Nb2Mo2O11 [R-3m] by rVV10 (remark: doubtful) -> directionally averaged hole effective mass (harmonic mean) 2.266 m₀
BaCa<sub>4</sub>Te<sub>3</sub>Se<sub>2</sub> [Cm, no. 8] by r²SCAN -> directionally averaged hole effective mass (harmonic mean) 0.420 m₀, ΔE<sub>mix</sub> vs. C2/m BaCa<sub>4</sub>Te<sub>5</sub> and C2/m BaCa<sub>4</sub>Se<sub>5</sub> 17.83 meV/atom